HISS predicts that H_i close to the Si(111)–SiO2 boundary (9.0 Å from interface 2 into the Si, q = +1: bonded to 2 Si, q = -1: bonded to 1 Si) (remark: one site in one model; a metastable level in HSE06; the same calculation in HSE06 missed its lab check) has an E(+1/0) − EV, with EV of Si of 1.25 eV and an E(0/-1) − EV, with EV of Si of 0.92 eV.
DFT-r2SCAN gives H_i close to the Si(001)–HfO2 boundary (7.9 Å into the Si from interface 2, the lower (001) face of Si against HfO2, bonded to 2 Si at charge +1, bonded to 1 Si at charge -1) (remark: one site in one model; a metastable level in HSE06; its depth differs with its charge; the same calculation in HSE06 missed its lab check) an E(+1/0) − EV, with EV of Si of 0.57 eV.
HISS gives a Si dangling bond (backed by three Si, a model of the Pb1 centre) near the interface of Si4O5N2/Si(001) interface (located in Si, interface 2 at a distance of 1.1 Å) (remark: one site in one model; one charge is only metastable; the same calculation in HSE06 failed its lab check) an E(0/-1) − EV, with EV of Si of 1.47 eV.
TASK predicts that a Si dangling bond (backed by three Si) near the interface of HfO2/SiO2 on Si(001) (0.6 Å into the Si from interface 1, the upper (001) face of Si against SiO2) (remark: one site in one model; the same calculation in HSE06 failed its lab check) has an E(0/-1) − EV, with EV of Si of 0.51 eV.
DFT-r2SCAN predicts that H_i close to the Si(001)–Si2N2O boundary (host a-Si2N2O, depth from interface 2: 4.5 Å, bonded neighbors: 1 N at q = +1, 2 Si at q = -1) (remark: one site in one model; one charge is only metastable; the same calculation in HSE06 missed its lab check) has an E(0/-1) − EV, with EV of Si of -0.35 eV.
DFT-HSE06 predicts that a Ge vacancy (V_Ge) near the interface of a coherent Si0.75Ge0.25 film on Si(001) (4.9 Å deep in Si0.75Ge0.25 from interface 1, site coordinated by 1 Ge and 3 Si) (remark: one site in one model; this method missed its lab check) has an E(-1/-2) − EV, with EV of Si of 0.98 eV and an E_CBM(Si) − ε(-1/-2) of 0.15 eV.
HISS gives interstitial H near the interface of Al2O3 on Si(001) (7.9 Å into the Si from interface 2, the lower (001) face of Si against Al2O3, bonded to 2 Si at charge +1, bonded to 1 Si at charge -1) (remark: one site in one model; a metastable level in HSE06; the same calculation in HSE06 missed its lab check) an E(+1/0) − EV, with EV of Si of 1.08 eV and an E(0/-1) − EV, with EV of Si of 1.02 eV.
DFT-r2SCAN gives an O vacancy near the interface in Hf0.5Zr0.5O2/SiO2/Si(001) (0.1 Å into the amorphous Hf0.5Zr0.5O2 from interface 3, the second interface of SiO2 with Hf0.5Zr0.5O2, at a site bonded to 1 Si + 1 Zr) (remark: one site in one model; a metastable level in HSE06; a lower structure may be missing; the same calculation in HSE06 missed its lab check) an E(+2/+1) − EV, with EV of Si of 0.29 eV.
TASK gives H_i close to the Si(001)–Si3N4 boundary (0.2 Å into the Si from interface 2, bonded to 1 N at charge +1, bonded to 1 Si at charge -1) (remark: one site in one model; one charge is only metastable; includes a wider rearrangement of the stack; the same calculation in HSE06 missed its lab check) an E(0/-1) − EV, with EV of Si of -0.25 eV.
DFT-r2SCAN gives a Si dangling bond back-bonded to three Si atoms near the interface of a Si(001)/SiO2/Al2O3 stack (at a depth of 0.5 Å in Si, measured from interface 1 between its upper (001) face and SiO2) (remark: one site in one model; the same calculation in HSE06 failed its lab check) an E(0/-1) − EV, with EV of Si of 0.55 eV.
TASK gives a Si dangling bond back-bonded to three Si atoms near the interface of a Si(001)/SiO2/ZrO2 stack (at a depth of 0.6 Å in Si, measured from interface 1 between its upper (001) face and SiO2) (remark: one site in one model; one charge is only metastable; the same calculation in HSE06 failed its lab check) an E(+1/0) − EV, with EV of Si of -0.32 eV.